According to LAK on r2SCAN geometries, an O atom (bonded to 2 In and 2 Ga; 3.04 Å from the defect) at interstitial H (charge -1; as H on metal; nearest metals Ga at 1.6 Å, Zn at 1.8 Å, Zn at 2.5 Å, Ga at 2.6 Å and Zn at 2.7 Å) in amorphous InGaZnO$_4$ quenched at 3 K/ps (remark: such values missed their lab check; a learned potential made the glass; usually not the lowest form at this charge; the sign means little, as η is near 1) has a C_Q(¹⁷O) of -4.36 MHz.

According to LAK on r2SCAN geometries, an O atom (bonded to 2 In and 2 Zn; 3.37 Å from the defect) at an O vacancy (charge +2; the missing O was bonded to 2 In and 1 Zn; nearest metals In at 2.0 Å, In at 2.1 Å, Zn at 2.8 Å, Zn at 3.3 Å and Zn at 3.5 Å) in amorphous In-Zn oxide (In:Zn = 1:1) (remark: such values missed their lab check; a learned potential made the glass; the sign means little, as η is near 1) has a C_Q(¹⁷O) of 2.47 MHz.